DFT results

C (C2/m), uniaxially strained by +0.5% along [100] by DFT (r2SCAN) -> computed minimum direct band gap 4.989 eV [experimental value: unstrained C (diamond, Fd-3m): smallest direct gap = 7.3 eV (298 K)]
VHfAl$_{2}$N$_{4}$ (R3m) by DFT-PBEsol -> mass density 7.654 g/cm^3, average nearest-neighbor distance ⟨d$_{NN}$⟩ 2.048 Å, a-axis length 2.965 Å, unit-cell parameter c 29.01 Å, mean Al-site bond distance (CN = 6) 2.058 Å
C14H20CuF12N2O2 (P2/c) by r²SCAN+D3(BJ) (remark: without LO-TO splitting) -> highest-frequency Γ mode without LO–TO splitting 3465 cm⁻¹
Al$_{5}$Rh$_{2}$Ti (P2/m) by HSE12s -> mean atomic volume 15 Å³ per atom
Sc4CoCu3 (P4/mmm) by DFT-PBEsol -> mean atomic volume 16 Å³ per atom
La2NiSnO6 (P4/mmm), at 3 GPa by DFT (r2SCAN) -> mean atomic volume 13 Å³ per atom
SnTi (P6$_{3}$/mmc) by DFT (r2SCAN) -> mean atomic volume 27 Å³ per atom
scheelite-type VScO$_{4}$ by DFT-PBEsol -> formation energy from the elements -3.0 eV/atom
NbW$_{2}$ZrC$_{4}$ (C2/m), +2.4% (001) biaxial strain by mBEEF -> computed E$_{gap}$ 0.0 eV
Cu$_{7}$S$_{5}$SeTe (R3m), at a pressure of 9 GPa by WC -> DOS within ~0.4 eV of E$_{F}$ 0.650 states/eV per atom
K$_{2}$CO$_{3}$ (P2$_{1}$/m), in the unit cell of Ag$_{2}$CO$_{3}$ by DFT-PBEsol (remark: doubtful) -> hole effective mass (harmonic mean over directions) 2.618 m0
Nb$_{2}$Ti$_{2}$C$_{3}$ (C2/m) by DFT-PBEsol -> formation energy from the elements -0.8 eV/atom
AgPt$_{4}$Sr$_{2}$Sb$_{3}$ (P-4m2) by DFT (r2SCAN) -> mean atomic volume 23 Å³ per atom
CTe$_{2}$ (P4$_{2}$/mnm) by PBEsol+D3 -> computed E$_{gap}$ 0.7 eV
ordered Cs$_{1.5}$Li$_{0.5}$PdH$_{2}$ (Amm2) by vdW-DF3-opt1 -> mean atomic volume 23 Å³ per atom
MnLiAs (P4/nmm), +1% (100) biaxial strain by rSCAN -> net magnetization 0.0 μ_B/atom